Calculated properties

DFT (r2SCAN) gives BaSrMgTeO6 (P4/nmm) a compression modulus of 130 GPa.
DFT (r2SCAN) gives Ga2SbP (I-42d, tetragonal) a compression modulus of 68 GPa.
DFT (r2SCAN) gives K2AsS3 (C2/m, monoclinic) a compression modulus of 17 GPa.
r²SCAN+rVV10 predicts that CsBaBr3 (R3c, rhombohedral) has a compression modulus of 15 GPa.
r²SCAN+D4 predicts that C4H6O3N2 (P212121, orthorhombic) has a compression modulus of 14 GPa.
DFT (r2SCAN) gives vanadium monosulfide (P63/mmc, hexagonal) a compression modulus of 97 GPa.
r²SCAN+rVV10 predicts that BaLaF5 (C2/c, monoclinic) has a compression modulus of 69 GPa.
DFT (r2SCAN) gives Ag4HgGe2S7 (Cc) a compression modulus of 51 GPa.